{"formula": "NbMo2In9 intermetallic", "sg": "Fmmm, No. 69", "xc": "WC", "remark": "doubtful: it includes the strain energy of another functional's geometry", "energy relative to the composition-weighted average of MoIn3 and NbIn3 in their I4/mmm forms [meV atom⁻¹]": 4.053}